Computed values

Compound, System, Method, Remark, Average bond length for the stretching mode [Å]
amorphous SiO₂ surface carrying 4.1 × 10¹⁴ OH/cm², "band of the Mo-Cl stretch of Cl bonded to Mo (one mode per cell) at the reacting site after the step O-H* + (O)2MoCl3* → (O)3MoCl2* + HCl (earlier: MoCl5 binds at O-H and loses Cl as HCl, then the grafted group loses Cl as HCl to another O-H), 1.5 nm² cell", rev-vdW-DF2, "one small patch, and a learned potential made the glass; the product may have lower forms", 2.248